First-principles data

compound  case  method  remark  result
CH adsorbed on Co/Si-terminated CoSi(100) precovered with 16.2 Si per nm²  1.17 nm² cell  rev-vdW-DF2  the surface itself rearranges; the layer rearranges into a lower form than its reference; the layer is metastable  sum of net atomic Bader charges over the adsorbate -1.92 e; adsorption-induced work function shift Δφ 0.04 eV; highest unscaled harmonic adsorbate frequency ω_max 2991 cm^-1
SiHI2 adspecies on the Si termination of tetragonal WSi2(112)  -  rev-vdW-DF2  some starts fell apart, so it may be short-lived  sum of net atomic Bader charges over the adsorbate -0.18 e; work function change upon adsorption at one adsorbate per 1.24 nm² 0.16 eV; highest unscaled harmonic adsorbate frequency ω_max 2122 cm^-1